compound & case & theory & remark & solution energy (taking up rock-salt MgO and giving off monoclinic HfO2) [eV per Mg] & Δ(E_vac,near − E_vac,far) on doping (faces near to and far from the dopants) [eV] \\
\hline
free-standing (-111) slab of monoclinic (P21/c) HfO2 with 6 cation layers & Mg-doped in the top cation layer, 1 Mg on Hf sites and 1 oxygen vacancy per 44 Å², unpassivated & PBEsol on r2SCAN+rVV10 geometries & not checked against measurements & 0.245 & -0.29 \\